DFT results

According to r²SCAN+D3(BJ), CuMg (Pm-3m) has a density of states within about 0.2 eV of the Fermi level of 0.273 states/eV per atom and a mean Fermi velocity of 12.07 10⁵ m/s. According to DFT (PBEsol), VTi4CN4 (Immm) (+0.8% biaxial strain in the (001) plane) has a volume of 9 Å³/atom. According to WC, PdPtMg2 (Fm-3m) has a volume of 16 Å³/atom. At the DFT (PBE) level, SnRu2Sr3O9 (P4/mmm) (-2% biaxial strain in the (110) plane) shows a spin polarisation near the Fermi level of -16.14 %, a largest spin moment on one atom of 1.386 μB, an energy relative to the unstrained cell of 10.44 meV/atom and a mean in-plane stress, positive in tension of -6.381 GPa. In experiments on GaSb (F-43m), the Knoop hardness is 450 kgf/mm² (300 K), the longitudinal speed of sound is 4.26 km/s (298 K), the transverse speed of sound is 2.52 km/s and the Debye temperature is 266 K (referred to 0 K). According to DFT (PBEsol), zinc-blende GaSb (F-43m) has a Vickers hardness (empirical estimate) of 4.636 GPa, a longitudinal speed of sound in a polycrystal of 4.075 km/s, a transverse speed of sound in a polycrystal of 2.350 km/s and an elastic Debye temperature of 254.0 K. According to DFT (PBEsol), GeSi5N8 (Pm) (-1.2% uniaxial strain along [001]) has an energy relative to the unstrained cell of 1.409 meV/atom and a uniaxial stress, positive in tension of -3.453 GPa. At the vdW-DF level, NaHTa2O6 (R3) (remark: doubtful) shows a mean electron mass of 1.93 m_e. At the DFT (PBE) level, GaSc2N3 (I4/mmm) (remark: without LO-TO splitting) shows a top optical phonon of 619 cm-1.